AM05 run on orthorhombic Ca3GeS4 (Pmm2, orthorhombic), P_S (next to 2 Ca and 4 Ge), 1 out of 16 (remark: doubtful: it includes the strain energy of another functional's geometry) finished: substitutional energy = 1.8 eV